reaction GeH4(g) + Si2Cl6(g) → GeH3SiCl3(g) + SiHCl3(g) by transition-state theory with Eckart tunneling on ωB97M-V//ωB97X-D3(BJ) (remark: not checked against measurements) → log10 of the reaction efficiency k/k_coll at 100 °C in the high-pressure limit -42.3, log10 of the reaction efficiency k/k_coll at 200 °C in the high-pressure limit -34.2, log10 of the reaction efficiency k/k_coll at 300 °C in the high-pressure limit -28.8, log10 of the reaction efficiency k/k_coll at 400 °C in the high-pressure limit -25.1
the gas-phase abstraction IrH(PF3)4 + CH3 → Ir(PF3)4 + CH4 by transition-state theory with Eckart tunneling on ωB97M-V//ωB97X-D3(BJ) (remark: not checked against measurements; overstated, as the saddle lies below the reactants; strong spin-orbit coupling is left out) → log10 of the reaction efficiency k/k_coll at 100 °C in the high-pressure limit -4.3, log10 of the reaction efficiency k/k_coll at 200 °C in the high-pressure limit -4.3, log10 of the reaction efficiency k/k_coll at 300 °C in the high-pressure limit -4.3, log10 of the reaction efficiency k/k_coll at 400 °C in the high-pressure limit -4.3
the gas-phase ligand exchange SiH2I2 + Ga(CH3)3 → SiHI2CH3 + GaH(CH3)2 by transition-state theory with Eckart tunneling on ωB97M-V//ωB97X-D3(BJ) (remark: not checked against measurements) → log10 of the reaction efficiency k/k_coll at 100 °C in the high-pressure limit -18.3, log10 of the reaction efficiency k/k_coll at 200 °C in the high-pressure limit -15.7, log10 of the reaction efficiency k/k_coll at 300 °C in the high-pressure limit -14.0, log10 of the reaction efficiency k/k_coll at 400 °C in the high-pressure limit -12.8
gas-phase abstraction Ti(N(CH3)2)2Cl2 + H → Ti(CH3NCH2)(N(CH3)2)Cl2 + H2 by transition-state theory with Eckart tunneling on ωB97M-V//ωB97X-D3(BJ) (remark: not checked against measurements) → log10 of the reaction efficiency k/k_coll at 100 °C in the high-pressure limit -4.8, log10 of the reaction efficiency k/k_coll at 200 °C in the high-pressure limit -4.4, log10 of the reaction efficiency k/k_coll at 300 °C in the high-pressure limit -4.0, log10 of the reaction efficiency k/k_coll at 400 °C in the high-pressure limit -3.8